Computed values

## Ti8GaC4 in C2/m, Mn substituting for Ti (site 2 of 2), 1 in 16
PET-OMat-S (machine-learned potential) results
energy of substitution: 1.29 eV

## ScRhCu4 in #216, Hf-for-Sc substitution, 1 in 4
PET-OMAD-S (machine-learned potential) results
energy of substitution: 0.04 eV

## NaBGeO4 in #82, Zn-for-Na substitution, 1 in 8
WC results
remark: doubtful: it includes the strain energy of another functional's geometry
energy of substitution: 3.43 eV

## Pd2CuAl4 in #123, In-for-Al substitution, 1 in 16
DFT-PBEsol results
energy of substitution: 0.76 eV

## Si2GeSn in R-3m, Co substituting for Si (next to 3 Ge and 1 Sn), 1 in 16
DFT-r2SCAN results
energy of substitution: 1.72 eV

## barium titanium oxide in #20, Sc-for-Ba substitution (site 2 of 2), 1 in 6
DFT-r2SCAN results
remark: doubtful
energy of substitution: 0.96 eV

## A15 V3Al, Bi-for-Al substitution, 1 in 8
MS0 results
remark: doubtful: it includes the strain energy of another functional's geometry
energy of substitution: 0.75 eV

## MgRh6Si4 in #187, As-for-Si substitution (9-fold site), 1 in 12
DFT-HSE06 results
remark: doubtful: it includes the strain energy of another functional's geometry
energy of substitution: 0.90 eV